r²SCAN+rVV10 gives La4O4SeS2 (Amm2) a K_0 of 87 GPa. DFT (r2SCAN) gives Nb8O9N7 (Pmm2, No. 25) a K_0 of 192 GPa. DFT (r2SCAN) gives VMnSi4 (vanadium manganese silicide) (P6422, No. 181) a K_0 of 206 GPa. DFT (r2SCAN) predicts that Mn7Pt24Bi intermetallic (Pm-3m, No. 221) has a K_0 of 219 GPa. DFT (PBEsol) predicts that PtSiS (P213) has a K_0 of 167 GPa. DFT (r2SCAN) gives Zr2NiRuSi2 (zirconium nickel ruthenium silicide) (Pmc21, No. 26) a K_0 of 182 GPa. DFT (r2SCAN) predicts that Li7GaNb8O16 (lithium gallium niobium oxide) (P-3m1, No. 164) has a K_0 of 157 GPa. DFT (r2SCAN) predicts that Zn2ScGaO5 (P63/mmc) has a K_0 of 177 GPa. DFT (r2SCAN) predicts that TlTiSbO6 (P312) has a K_0 of 153 GPa. r²SCAN+rVV10 gives HgZn3Te4 (mercury zinc telluride) (I-42m, No. 121) a K_0 of 50 GPa. DFT (r2SCAN) gives Hf6RhGa2 (P-62m) a K_0 of 128 GPa. DFT (r2SCAN) gives Dy2O2Se (P-3m1) a K_0 of 123 GPa.